Al10TiW (space group P312, no. 149); PBEsol; ρ_calc 4.455 g/cm³; average nearest-neighbor distance 2.758 Å; a-axis length 4.911 Å; c 8.951 Å; mean distance between the tungsten site and the 12 closest atoms 2.790 Å